DFT results

HSE06 predicts that the Au_{Hf} defect in monoclinic HfO2 (P21/c) (charge 0, spin 1/2, about C1 symmetry, nucleus: Au with 4 O at 1.94 to 2.01 Å, part of the defect, 3.01 Å from the atom with the most spin) (remark: transition-metal guests' couplings missed their lab check; this charge is never the stable one) has a ¹⁹⁷Au principal hyperfine coupling constant of smallest magnitude of 0.34 MHz, a middle-magnitude ¹⁹⁷Au hyperfine A-tensor eigenvalue of 0.73 MHz, a ¹⁹⁷Au principal hyperfine coupling constant of largest magnitude of 1.97 MHz and a core-polarization part of the isotropic ¹⁹⁷Au hyperfine coupling of -1.82 MHz.

rev-vdW-DF2 gives BH3 adsorbed on bare Co(0001) (coverage 1.19 per nm², intact) (remark: the same calculation in r2SCAN+rVV10 missed its lab check) a ΔE_ads relative to ½ B2H6(g) of -1.30 eV.

PBEsol gives interstitial silver (Ag_{i}) diffusion in wurtzite GaN (P63mc) (path: the lowest for long-range travel within one plane, charge +1) (remark: not checked against measurements) a migration energy barrier of 0.26 eV.

binary-encounter-Bethe (BEB) theory on Hartree-Fock orbitals with an ωB97M-V threshold predicts that gaseous Pd(allyl)(OH) (name: (allyl)(hydroxo)palladium) (remark: not checked against measurements; Hartree-Fock's electronic state may differ from DFT's) has a total electron impact ionisation cross-section at 10 eV of 0.212 Å², a total electron impact ionisation cross-section at 12 eV of 0.662 Å², a total electron impact ionisation cross-section at 15 eV of 1.95 Å², a total electron impact ionisation cross-section at 20 eV of 4.67 Å², a total electron impact ionisation cross-section at 30 eV of 8.92 Å² and a total electron impact ionisation cross-section at 50 eV of 12.8 Å².

DD-RSH-CAM gives the Na_{i} defect in rutile (TiO2) (remark: a lower state may be missing; this method missed its lab check) a trap level E_t − E_v (+/0) of 3.46 eV and a trap depth E_c − E_t (+/0) of 0.62 eV.

r2SCAN+rVV10 predicts that wurtzite Ga0.75Sc0.25N containing 4.17 at.% yttrium relative to total cations (zero stress, one Ga34Sc12Y2N48 special quasirandom structure (SQS)) has an ECN of Ga of 4.0, a mean bond length of gallium atoms of 1.958 Å, an ECN of Sc of 4.0, a mean bond length of scandium atoms of 2.081 Å, an ECN of Y of 4.0 and a mean bond length of yttrium atoms of 2.208 Å.

ωB97M-V//ωB97X-D3(BJ) predicts that the gas-phase dissociative ionization e⁻ + SiMe2(SMe) → SiMe2⁺ + SMe + 2 e⁻ (remark: not checked against measurements) has a thermodynamic energy threshold E_thr at 0 K of 10.30 eV.

r2SCAN ΔSCF on r2SCAN+rVV10 geometries predicts that a C atom (bonded to 2 H, O and C) of intact adsorbed EtOH on InGaZnO4 (amorphous, 6.9 surface OH per nm²) (at a coverage of 0.86/nm²) (remark: its lab check passed, but had no case like this; one small patch, and a learned potential made the glass; the surface is metastable, as it has a lower form) has a C 1s core ionization energy (relative to the vacuum level of the surface with no adsorbate, calibrated using one experimental peak) of 291.14 eV.

r2SCAN+rVV10 predicts that the band of the C-H stretch of CH2 bonded to C and N (the 3rd highest in wavenumber of 3 such; one mode per cell) at the reacting site after the step Hf(NEtMe)4 → Hf(NEtMe)3* + NEtMe* on Si3N4(0001) (β phase, clean surface) (cell area 1.5 nm²) (remark: the product may have lower forms) has a bond length averaged over the stretching bonds of 1.109 Å and an interatomic force constant along the bond axis, from the Cartesian Hessian of 24.9 eV/Å².

r2SCAN-D4//ωB97X-D3(BJ) gives the product complex of the gas-phase ligand exchange Ti(N(CH3)2)3Cp + AlH3 → TiH(N(CH3)2)2Cp + AlH2(N(CH3)2) (singlet) (remark: not checked against measurements) an enthalpy relative to the separated reactants at 298 K of -147.5 kJ/mol.

PBE0-D3(BJ)//ωB97X-D3(BJ) predicts that the gas-phase ion-pair formation e⁻ + GaF3(PMe3) → GaF2(PMe3)⁺ + F⁻ + e⁻ (remark: not checked against measurements) has a thermodynamic energy threshold E_thr at 0 K of 8.40 eV.

LAK on r2SCAN geometries predicts that an O atom (bonded to 3 Ga; 3.41 Å from the defect) at an O vacancy holding two H (charge +2; as one H on metal and a hydroxyl; the missing O was bonded to 3 Ga; nearest metals Ga at 1.8 Å, Ga at 1.8 Å, Ga at 2.6 Å, Ga at 3.1 Å and Ga at 3.5 Å) in amorphous Ga2O3 (remark: such values missed their lab check; a learned potential made the glass) has a ¹⁷O quadrupolar coupling constant C_Q of 4.81 MHz.

r2SCAN+rVV10 gives a gain peak (mostly the O-H stretch of OH bonded to three In) in the infrared difference spectrum (after less before, reacting groups only, field normal to the surface, 20 cm-1 line width) of the step O-H* + MoO2Cl2 → O-MoO2Cl* + HCl on hydroxylated bixbyite In2O3(111), with 3.4 bridging OH per nm² (1.8 nm² cell) (remark: not checked against measurements; the product may have lower forms) an IR band strength gained per cell, quoted for a single line with the same peak height of 1.9 km/mol.

PBEsol gives SiC (P63mc) (4H polytype, [0001] uniaxial tension, all other stress components zero) a true tensile stress at 1% strain of 5.25 GPa, a true tensile stress at 2.5% strain of 12.7 GPa, a true tensile stress at 5% strain of 24.1 GPa, a true tensile stress at 7.5% strain of 33.6 GPa, a true tensile stress at 10% strain of 41.1 GPa and a true tensile stress at 12.5% strain of 46.1 GPa.

ωB97M-V//ωB97X-D3(BJ) gives the gas-phase dissociative ionization e⁻ + HNEtMe → NEtMe⁺ (rearranged) + H + 2 e⁻ (parent molecule: ethylmethylamine) a thermodynamic energy threshold E_thr at 0 K of 9.10 eV.

LAK on r2SCAN geometries predicts that an O atom (bonded to 3 Ga; 2.78 Å from the defect) at interstitial H (charge -1; as a hydroxyl; nearest metals Ga at 2.3 Å, Ga at 2.6 Å, Ga at 2.7 Å, In at 2.8 Å and Ga at 3.1 Å) in a-In-Ga-O (cation ratio In:Ga = 1:2) (remark: such values missed their lab check; a learned potential made the glass; metals trap two of the electrons, and in HSE06 such forms are almost never as stable as charge +1; includes a lasting rearrangement of the glass) has a ¹⁷O quadrupolar coupling constant C_Q of 4.89 MHz.